First-principles data

formula & symmetry & case & experiment & functional & result \\
\hline
CuBaSi & P6$_{3}$/mmc & - & - & r2SCAN & calculated electronic band gap 0.00 eV \\
AgPtO3 & Cmmm & - & - & r2SCAN & mean atomic volume 12.1 A^3/atom \\
VBiO$_{4}$ & P2$_{1}$/m & - & - & r2SCAN+D4 & E$_{f}$ -2.14 eV/atom \\
SrGeN2 & I-42d & - & - & an optimally tuned hybrid with spin-orbit coupling & calculated electronic band gap 4.16 eV \\
Bi$_{2}$SeS$_{2}$ & R$\bar{3}$m & - & - & HSE06 with spin-orbit coupling & calculated electronic band gap 0.61 eV \\
Ti$_{4}$Au$_{2}$N$_{3}$ & P$\bar{3}$m1 & - & - & a learned potential, on a structure that the potential relaxed and DFT didn't & equilibrium volume V$_{0}$ from ML force field relaxation only (no DFT relaxation) 11.89 A^3/atom; energy of formation ΔE$_{f}$ from a machine-learned interatomic potential at the geometry optimized with that potential rather than DFT -1.305 eV/atom; MLIP energy above competing phases (MLIP-relaxed structure, no DFT relaxation) 44 meV atom⁻¹ \\
Ga$_{2}$S$_{3}$ & C2/m & - & - & DD-RSH-CAM with spin-orbit coupling & calculated minimum direct energy gap less the fundamental gap with the dielectric-dependent range-separated hybrid DD-RSH-CAM 0.03 eV \\
AcP & R$\bar{3}$m & - & - & r2SCAN & E$_{f}$ -1.70 eV/atom \\
ZnRuNi$_{6}$ & P$\bar{6}$m2 & (30$\bar{3}$1) surface plane & - & r2SCAN & surface energy γ 2.22 J/m^2 \\
AcRh & Cmcm & - & - & r2SCAN & mass density 10.55 g cm⁻³; ΔE vs. competing phases 51 meV atom⁻¹; cohesive energy 5.17 eV/atom; electronic density of states at the Fermi level N(E$_{F}$) 0.35 per eV per atom \\
CuS & R$\bar{3}$m & - & CuS (covellite, P63/mmc): formation enthalpy -53.1 kJ/mol (298.15 K) & r2SCAN & E$_{f}$ -0.19 eV/atom \\
Al$_{6}$As$_{6}$O$_{23}$ & Pm & ISPIN = 1 & - & r2SCAN & E$_{f}$ -2.11 eV/atom \\
GaTi$_{4}$Ge & P$\bar{6}$ & O interstitial defect & - & r2SCAN & single-atom oxygen binding energy in the host 4.56 eV; effective volume of one added oxygen atom 4.8 Å³; change in the cell's net magnetic moment due to a single oxygen interstitial 0.03 Bohr magnetons \\
W$_{2}$TaGe & P4/nmm & - & - & PBEsol & modulus of rigidity (G) 123 GPa; Young's modulus of elasticity 313 GPa \\
Na2Mo3F20 & P-3 & - & - & r2SCAN+U+rVV10 & modulus of rigidity (G) 4 GPa; Young's modulus of elasticity 10 GPa \\
Fe$_{3}$Ac & P2$_{1}$/m & - & - & r2SCAN & maximum magnetic moment on an individual atom 2.99 Bohr magnetons; saturation magnetization 0.00 T; magnitude of the spin polarization at the Fermi level 0.00 %; min(E$_{non}$-FM) − E$_{FM}$ -17.3 meV per magnetic atom \\